Simulation summary

When a Zn atom (bonded to 3 O; to 4 O without the defect; 3.47 Å from the defect) at an O vacancy with one H 2.6 Å away (charge -1; as H on metal; the missing O was bonded to 3 In; the metals nearest to the vacant site are In at 1.9 Å, In at 2.2 Å, In at 2.3 Å, In at 2.9 Å and Zn at 3.2 Å) in a-In–Ga–Zn–O with cation ratio In:Ga:Zn = 10:1:1 is calculated with r²SCAN (remark: not checked against measurements; a learned potential made the glass; it may ionize in a larger cell; metals trap two of the electrons, and in HSE06 such forms are almost never as stable as charge +1; without the cell's charged background, about 0.2 eV higher per unit of positive charge; with the core hole its sign may differ), the initial-state Zn 1s binding-energy shift (relative to its element's mean in the defect-free film) is 0.36 eV and the initial-state Zn 1s binding-energy shift (relative to the same atom without the defect) is 0.10 eV.

When RuO4 adsorbed on hydroxylated monoclinic HfO2(001), with 7.6 bridging OH per nm² (coverage 0.95 per nm², intact) is calculated with RPBE-D3//r²SCAN+rVV10 (remark: not checked against measurements), the adsorption energy (negative if bound) is -0.41 eV.